Calculated properties

rhombohedral Al2AsSb (space group R3m)
functional: PBE+D3(BJ)
formation energy per atom: -0.23 eV atom⁻¹